Simulation summary

## Al1 Rh1 (Pm3̄m), sheared along [11̄1] on (110), cell otherwise free to relax
RPBE results
remark: not checked against measurements
engineering shear strain γ at the ideal shear strength: 28 %

## Ni1 Si2 (Fm3̄m), fluorite structure, (001)[110] shear, other stress components relaxed
RPBE results
remark: not checked against measurements; in r2SCAN an instability sets in before the peak; the crystal gives way abruptly
engineering shear strain γ at the ideal shear strength: 35.9 %

## Ca1 O1 (Fm3̄m), sheared along [112̄] on (111), cell otherwise free to relax
RPBE results
remark: not checked against measurements; in r2SCAN an instability sets in before the peak
engineering shear strain γ at the ideal shear strength: 42 %

## Al3 Ru2 (I4/mmm), Os₂Al₃-type crystal, [11̄0] shear loading on (110), cell otherwise free to relax
DFT (r2SCAN) results
remark: not checked against measurements
engineering shear strain γ at the ideal shear strength: 18.6 %